DFT results

Compound, Symmetry, Functional, Remark, Formation energy referenced to the R3m phases of BaTiO₃ and SrTiO₃ [meV per atom]
BaSrTi2O6, R3m, DFT-r2SCAN, doubtful: it includes the strain energy of another functional's geometry, 8.528
Ti₃SrBa₂O₉, "P3m1, no. 156", r²SCANh, doubtful: it includes the strain energy of another functional's geometry, 7.698